First-principles data

## monoclinic Ni3Si4 (nickel silicide) [C2/m]
GAM results
density of states within about 0.4 eV of the Fermi energy: 0.293 states/eV per atom

## orthorhombic La-Ir-Zn compound LaIrZn [Pnma]
HSE06 results
calculated VBM–CBM gap: 0.0 eV

## HfZrVN3 [Imm2], (010) surface, 6.7 Å film
r2SCAN results
mean nearest-neighbor separation: 2.171 Å
vertical distance between the film's topmost and bottommost nuclei: 4.558 Å
shortest interatomic contact: 2.105 Å

## triclinic Sn3Si4C3 [P1], O_i^×, 30-atom supercell, referenced to the pure elements
PBEsol+D3(BJ) results
remark: doubtful: it includes the strain energy of another functional's geometry
defect formation energy: -3.1 eV

## monoclinic Sc-Ru-Cu compound Sc8RuCu2(1 1 0) slab [C2/m], 13.4 Å thick
HSE06 results
calculated VBM–CBM gap: 0.0 eV

## cubic V-Rh compound V7Rh [Im-3m], Fe_Rh, site fraction 1/4
r2SCAN results
energy of substitution: 1.2 eV

## Cs2ScCl5 [P4/mmm], S substituting for Cl (6-fold site), 1 in 20
HSE06 results
remark: doubtful: it includes the strain energy of another functional's geometry
energy of substitution: 3.0 eV

## tetragonal Ca-Ir-Ga compound CaIrGa6 [P4/mmm]
r2SCAN results
density of states within about 0.4 eV of the Fermi energy: 0.308 states/eV per atom

## Ba2F2BrI [P4mm], Te substituting for Br, 1 in 4
N12 results
remark: doubtful: differences from other cells or methods may come from unequal k-meshes, smearings or other settings
largest atomic spin magnetic moment: 0.374 Bohr magnetons

## monoclinic Zr2CoS4 (zirconium cobalt sulfide) [Cm]
HSE06 results
largest atomic spin magnetic moment: 1.660 Bohr magnetons

## tetragonal NaCd7O8 (sodium cadmium oxide) [P4/mmm], far configuration
r2SCAN results
density of states within about 0.4 eV of the Fermi energy: 0.515 states/eV per atom
energy of the pair relative to the two isolated defects: 0.264 eV

## tetragonal La-Pd-Pb compound La2Pd2Pb [P4/mbm]
HSE06 results
density of states within about 0.4 eV of the Fermi energy: 0.472 states/eV per atom

## Fe8Al3 [R-3m]
EAM (force field) results
volume per atom: 13 Å3/atom

## triclinic Cd6SeTe5 [P1], O_i^×, 24-atom supercell, referenced to the pure elements
rev-vdW-DF2 results
remark: doubtful: it includes the strain energy of another functional's geometry
defect formation energy: -0.3 eV

## triclinic Ag-Al compound Ag7Al [P-1]
LDA results
density of states within about 0.4 eV of the Fermi energy: 0.276 states/eV per atom

## monoclinic ordered La2Te0.75S2.25 [C2]
HSE06 results
D_calc: 4.429 g/cm^3
mean nearest-neighbor separation: 2.892 Å
lattice parameter along the a axis: 12.11 Å
lattice parameter b: 8.665 Å
lattice constant c: 13.86 Å
lattice angle β of the conventional cell: 113.2 deg

## tetragonal SrAuAs (strontium gold arsenide) [I4_1md], (1 1 0) surface plane, 4.6 Å thick
LDA results
ionization potential (IP): 3.7 eV

## orthorhombic Mn-Ir compound MnIr5(0 1 0) slab [Cmmm], 11.4 Å thick
SevenNet-l3i5 (machine-learned potential) results
γ_surf: 2.4 J/m^2

## monoclinic Au3O4 (gold oxide) [P2_1/c], (0 1 0) surface plane, 13.6 Å thick
LDA results
work function: 6.8 eV

## hexagonal TlCoCl3 (thallium cobalt trichloride) [P6_3/mmc], (10-10) surface plane, 17.6 Å thick
HSE06 results
remark: doubtful: this k-mesh is coarse for a metal
ionization potential (IP): 7.1 eV

## tetragonal Fe-Rh-Ga compound FeRh5Ga4(1 1 0) slab [P4/mmm], 6.3 Å thick
r2SCAN results
density of states within about 0.2 eV of the Fermi energy: 0.493 states/eV per atom
spin polarization near E_F: -22.46 %
largest atomic spin magnetic moment: 3.522 Bohr magnetons

## Ta3Mn [Pm-3n], W substituting for Ta, 1 in 24
r2SCAN results
energy of substitution: 0.0 eV

## moncheite (platinum ditelluride), Al_Pt, site fraction 1/9
HSE06 results
density of states within about 0.4 eV of the Fermi energy: 0.201 states/eV per atom

## Sc6RuBi2 [P-62m]
TM results
density of states within about 0.4 eV of the Fermi energy: 0.975 states/eV per atom